Computed values

Compound & Symmetry & System & Functional & Result \\
\hline
tetragonal WO₂Cl & P4/mmm & -0.8% biaxial strain in the (001) plane & DFT-r2SCAN & computed band gap 0.00 eV \\
cubic tetranickel nitride (Ni₄N) & Pm-3m & - & DFT-PBEsol & volume 9.9 Å³/atom \\